Calculations on the Al_Hf–Ta_Hf center in monoclinic hafnium dioxide (charge +1, spin 1/2, about C1 symmetry, nucleus: O with 3 Hf at 2.03 to 2.16 Å, 2.76 Å from the atom with the most spin) with DD-PBE0 on HSE06 geometries (remark: a lower, rearranged state exists) yield an isotropic ¹⁷O HFCC of -8.21 MHz, a uniaxial hyperfine constant b of the oxygen-17 nucleus (A∥ = a + 2b) of -7.42 MHz, an oxygen-17 quadrupole coupling constant (QCC) of 1.27 MHz and a ∫(ρ↑ − ρ↓) dV over the atom's Voronoi cell of 0.041 electrons.
Calculations on the Si_Zr–V_O center in monoclinic zirconium oxide (charge +1, spin 1/2, on the O site with 3 Zr at a mean 2.09 Å, about C1 symmetry, nucleus: O with 4 Zr at 2.12 to 2.34 Å, 2.12 Å from the atom with the most spin) with hybrid DFT (HSE06) (remark: this charge is never the stable one) yield an isotropic ¹⁷O HFCC of -8.88 MHz, a uniaxial hyperfine constant b of the oxygen-17 nucleus (A∥ = a + 2b) of -1.69 MHz, an oxygen-17 quadrupole coupling constant (QCC) of -0.62 MHz, an EFG asymmetry parameter η of 0.64, a ∫(ρ↑ − ρ↓) dV over the atom's Voronoi cell of 0.012 electrons and a s contribution to the site's PAW-sphere spin magnetisation of 0.001 electrons.
Calculations on the Cl_O–Ge_Al center in sapphire (aluminium oxide) (charge -1, spin 1/2, about C1 symmetry, nucleus: O with 3 Al at 1.78 to 1.88 Å, 2.87 Å from the atom with the most spin) with PBEsol on HSE06 geometries yield an isotropic ¹⁷O HFCC of -8.49 MHz, a uniaxial hyperfine constant b of the oxygen-17 nucleus (A∥ = a + 2b) of -2.75 MHz, an oxygen-17 quadrupole coupling constant (QCC) of 3.37 MHz and a ∫(ρ↑ − ρ↓) dV over the atom's Voronoi cell of 0.029 electrons.
Calculations on Y on Zr's site in HfZrO4 (Pc) (polar orthorhombic phase, Hf and Zr in alternate (001) planes, charge +1, spin 1, about C1 symmetry, nucleus: O with 2 Zr at 2.07 to 2.15 Å and 1 Hf at 2.16 Å, 2.58 Å from the atom with the most spin) with hybrid DFT (HSE06) (remark: a lower, rearranged state exists) yield an isotropic ¹⁷O HFCC of -6.03 MHz, a uniaxial hyperfine constant b of the oxygen-17 nucleus (A∥ = a + 2b) of -6.48 MHz, a ∫(ρ↑ − ρ↓) dV over the atom's Voronoi cell of 0.084 electrons, a s contribution to the site's PAW-sphere spin magnetisation of 0.002 electrons and an integrated p spin density inside the atomic PAW sphere of 0.076 electrons.